Computed values

With GGA-PBEsol, we obtain for orthorhombic AuCs₂Cl (Cmcm) (biaxially strained by +2.4% in the (001) plane, cell otherwise fixed) a theoretical E_gap of 0.37 eV.